| Compound | Space group | System | Functional | Result |
|---|---|---|---|---|
| C11H14Cl2O | P21 | - | r²SCAN+rVV10 | bulk-to-shear modulus ratio 2.86; longitudinal wave speed c_L 3.37 km/s; speed of sound (transverse waves) 1.64 km/s; mean sound velocity v_m 1.85 km/s; Debye temperature θ_D 260 K; lower limit of lattice thermal conductivity 0.83 W m-1 K-1 |
| Pt2Ag2Au3 | C2/m | - | r²SCAN | elastic stiffness C46 -6.3 GPa |
| TaZnAl4 | Pmmm | - | r²SCAN | free-carrier plasma energy without interband screening 5.64 eV; minimum unscreened plasma energy over polarizations 3.46 eV; lowest plasmon energy ħω_pl 17.39 eV; total solar absorptance of an opaque surface 36 %; daylight transmittance of a 10 nm film 10 %; hyperbolic bandwidth 0.18 eV |
| Ra2CuHgO4 | P4/mmm | - | r²SCAN+U | max. atomic-sphere spin moment m_s 0.56 μ_B |
| In2GeS4 | C2/m | - | r²SCAN | 5s-projected electron count per In site in the occupied bands 0.9; VBM-referenced center of mass of the occupied In 5s partial DOS -6.51 eV; 5p-projected electron count per In site in the occupied bands 1.5; 4s-projected electron count per Ge site in the occupied bands 1.9; VBM-referenced center of mass of the occupied Ge 4s partial DOS -6.56 eV; 4p-projected electron count per Ge site in the occupied bands 1.7 |
| TlLaSe2 | R-3m | - | r²SCAN+rVV10 | bulk-to-shear modulus ratio 1.91; longitudinal wave speed c_L 3.26 km/s; speed of sound (transverse waves) 1.81 km/s; mean sound velocity v_m 2.02 km/s; Debye temperature θ_D 190 K; lower limit of lattice thermal conductivity 0.38 W m-1 K-1 |
| YMg5Ir | Cmcm | - | r²SCAN | nearest-neighbour bond length d(Mg–Ir) 2.72 angstrom; nearest-neighbour bond length d(Y–Ir) 2.93 angstrom; NN Mg–Mg separation 3.02 angstrom |
| Y4RuIr3 | P4/mmm | 193Ir Mössbauer spectrum | r²SCAN | mean IS (vs. metallic Ir) 1.25 mm/s |